Crystal	Case	Theory	Remark	Result
an adlayer of OH on Mo(321)	1.11 nm² cell	r2SCAN+rVV10//rev-vdW-DF2	-	adsorbate formation energy averaged over the layer, 12.6 nm⁻², with chemical potentials set by H2O(g) and H2(g) -1.52 eV; adsorbate formation energy averaged over the layer, 14.4 nm⁻², with chemical potentials set by H2O(g) and H2(g) -1.47 eV
unimolecular decomposition of Mn2(CO)10 to 2 Mn(CO)5 in the gas phase	-	PBE0-D3(BJ)//ωB97X-D3(BJ)	not checked against measurements	BDE at 0 K 1.62 eV
clean W(110)	full inhibitor layer of methanesulfonic acid (bound by MeSO3H → CH3SO3* + ½ H2), 1.48 nm² cell, 6.1 molecules per nm²	optB88-vdW//r2SCAN+rVV10	r2SCAN+rVV10 missed its lab check on layers' densities and losses	average energy change of the reaction per molecule -2.24 eV; reaction energy for re-adsorption of the most weakly bound molecule -0.93 eV
amorphous InGaZnO4	In atom (bonded to 5 O at 2.04 to 2.17 Å), defect-free, quenched sample 1	r2SCAN meta-GGA	such values missed their lab check, which had only other elements; a learned potential made the glass	quadrupole coupling constant C_Q of ¹¹⁵In -161 MHz; asymmetry parameter of the nuclear quadrupole interaction 0.74
amorphous In-Ga-Zn oxide (In:Ga:Zn = 5:1:6)	O atom (neighbours Zn at 1.98 Å (which has 5 O), Zn at 1.99 Å (5 O), Zn at 2.00 Å (5 O), In at 2.12 Å (5 O)), defect-free, quenched sample 4, 1 eV broadening, energy scale calibrated to ZnO's measured peak	LAK with a full core hole on r2SCAN geometries	such values missed their lab check; a learned potential made the glass	rising-edge energy at 0.25 Mb in the O K-edge absorption spectrum 532.10 eV; O K-edge absorption centroid position in the 528–548 eV window 538.69 eV; O K-edge XAS peak position (1st of 3 peaks) 535.7 eV; O K-edge NEXAFS peak energy (2nd peak out of 3) 544.6 eV; E_peak (O K-edge absorption, peak 3 of 3) 546.9 eV
gas-phase EI fragmentation pathway SbH2Br + e⁻ → SbHBr + H⁺ + 2e⁻	-	B2GP-PLYP-D3(BJ)//ωB97X-D3(BJ)	not checked against measurements	thermochemical threshold at 0 K 16.17 eV
non-crystalline In–Ga–Zn oxide with [In]:[Ga]:[Zn] = 5:1:3	O atom (bonded to 2 In and 2 Zn; to 1 In and 2 Zn without the defect; 3.45 Å from the defect) at an O vacancy (charge +2; the missing O was bonded to 1 Ga and 2 Zn; nearest metals Zn at 2.4 Å, Ga at 2.5 Å, Zn at 2.7 Å, Zn at 3.0 Å and Zn at 3.4 Å)	r2SCAN meta-GGA	not checked against measurements; a learned potential made the glass; includes a lasting rearrangement of the glass; without the cell's charged background, about 0.2 eV higher per unit of positive charge; with the core hole its sign may differ	initial-state O 1s core-level shift (CLS) from the mean O binding energy in the defect-free film -0.50 eV; initial-state O 1s core-level binding energy shift relative to the same atom in the defect-free structure 0.08 eV
the gas-phase dissociative electron attachment e⁻ + MoOCl(OtBu) → MoO(OtBu) + Cl⁻	-	PBE0-D3(BJ)//ωB97X-D3(BJ)	not checked against measurements	thermochemical threshold at 0 K 0.80 eV